Within DFT-r2SCAN, chlorine diffusion along the Σ=5 (001) twist boundary of face-centred cubic Ir (remark: this method missed its lab check; may depend on the cell's width) is found to have an E<sub>m</sub>(Cl_i) along [310], interstitial or interstitialcy of 2.04 eV and an E<sub>m</sub>(Cl_i) along [-130], interstitial or interstitialcy of 2.04 eV.